formula  symmetry  experiment  method  result
lanthanum tantalum oxide (La₃TaO₇)  P-1, #2  -  r2SCAN  electron density of states mass 2.7 m_e; effective density of conduction states at 300 K 1.1e+20 per cm³; distance to the next conduction band 0.17 eV; hole mass 6.9 m_e; hole density of states mass 9.5 m_e; effective density of valence states at 300 K 7.4e+20 per cm³
copper indium sulfide (CuIn₅S₈)  F-43m, #216  Cu0.5In2.5S4 (alloy, spinel, Fd-3m): density = 4.85 g/cm³ (X-ray density)  r2SCAN  energy above hull 0.0 meV/atom; cohesive energy 3.56 eV/atom; density 4.81 g/cm³